| Crystal | System | Theory | Remark | Result |
|---|---|---|---|---|
| 4H-silicon carbide | (Si_{C}–Si_{C}) defect complex, 4H polytype, charge +1, Cs symmetry, local vibrational mode: the highest of 3, in a phonon gap | PBEsol at r²SCAN's lattice | its lab check passed, but had no case like this | harmonic wavenumber 658 1/cm |
| hydroxylated monoclinic HfO2(-111), with 2.3 terminal OH, 2.3 bridging OH and 2.3 H2O per nm² | reaction O-H* + AlMe2(OiPr) → O-AlMe(OiPr)* + CH4 (first ligand exchange), 1.31 nm² cell | r²SCAN+rVV10 | not checked against measurements | energy of the separated products relative to the separated reactants -4.01 eV; reaction energy ΔE, separated reactants → separated products, at the most favorable site found -4.07 eV; reaction energy to the adsorbed product state, referenced to the separated reactants, before desorption -4.27 eV; desorption energy of the gaseous product 0.25 eV |